First-principles data

formula & symmetry & case & functional & γ$_{surf}$ [J/m^2] \\
\hline
cesium tetrachlorochromate(II) (Cs$_{2}$CrCl$_{4}$) & I4/mmm & (110)-oriented surface, top layer a half layer of Cl, then Cs$_{2}$CrCl$_{2}$ & r2SCAN+rVV10 & 0.3 \\
Cs1 F7 Sb2 & C2/c & (100)-oriented surface, top layer a half layer of Cs, then F & r2SCAN meta-GGA & 0.3 \\
BaNi(SO4)2 & C2/m & (100) surface, ending in O over O and S & r2SCAN+U & 0.5 \\
Fe1 Pd5 & Cmmm & (110)-oriented surface, top layer a half layer of Fe, then Pd & r2SCAN meta-GGA & 1.9 \\